First-principles data

When Co on Ti's site in rutile TiO2 (space group P42/mnm) (charge -1, spin 2, about D2h symmetry, nucleus: Ti with 6 O at 1.90 to 1.99 Å, 2.93 Å from the atom with the most spin, mean of 2 alike) is calculated with DD-PBE0 on HSE06 geometries (remark: not checked against measurements; the ground state is unsure; the sign means little, as η is near 1), the quadrupole coupling constant eQV_zz/h for titanium-47 is 17.1 MHz.